Simulation summary

Calculations on the Mn_Ru defect 4.2 Å below the Ru(0001) surface with rev-vdW-DF2 yield a Mn height above the topmost atoms of the clean surface of -4.19 angstrom, a shift of Mn from its lattice site of 0.00 angstrom, a shortest d(Mn–Ru) of 2.61 angstrom, a Bader net atomic charge Q(Mn) of 0.47 e, a change in the slab's magnetic moment of 0.8 μB and a maximum host-atom displacement of 0.04 angstrom. With rev-vdW-DF2, we obtain for the Mn_W defect 4.4 Å below the W(110) surface a Mn height above the topmost atoms of the clean surface of -4.45 angstrom, a shift of Mn from its lattice site of 0.03 angstrom, a shortest d(Mn–W) of 2.71 angstrom, a Bader net atomic charge Q(Mn) of 0.16 e, a change in the slab's magnetic moment of 2.2 μB and a maximum host-atom displacement of 0.05 angstrom. Calculations on Mn in place of one Cu atom in the top plane of the Cu(111) surface with rev-vdW-DF2 yield a Mn height above the topmost atoms of the clean surface of 0.17 angstrom, a shift of Mn from its lattice site of 0.17 angstrom, a shortest d(Mn–Cu) of 2.57 angstrom, a Bader net atomic charge Q(Mn) of 0.53 e, a change in the slab's magnetic moment of 4.1 μB and a maximum host-atom displacement of 0.02 angstrom. With rev-vdW-DF2, we obtain for a single Mn_Mo defect on a site 0.7 Å under the stepped (321) surface of Mo a Mn height above the topmost atoms of the clean surface of -0.83 angstrom, a shift of Mn from its lattice site of 0.08 angstrom, a shortest d(Mn–Mo) of 2.54 angstrom, a Bader net atomic charge Q(Mn) of 0.04 e, a change in the slab's magnetic moment of 2.3 μB and a maximum host-atom displacement of 0.05 angstrom.